First-principles data

| Formula | Space group | System | Functional | Remark | Q (V_Sc mechanism, equilibrium, Sc-rich, from the most stable site) [eV] | Activation energy for Al-vacancy-mediated diffusion at equilibrium under Sc-rich conditions, referenced to the most stable site [eV] | Activation energy for Sc-vacancy-mediated diffusion at equilibrium under Al-rich conditions, referenced to the most stable site [eV] | Q (V_Al mechanism, equilibrium, Al-rich, from the most stable site) [eV] |
|---|---|---|---|---|---|---|---|---|
| AlSc | Pm-3m, #221 | W dissolved, chemical-potential range limited by precipitation of the pure elements or by vacancies forming spontaneously, without other compounds as competing phases | r2SCAN meta-GGA | this method missed its lab check; this route is in doubt | 5.36 | 3.56 | 2.41 | 4.54 |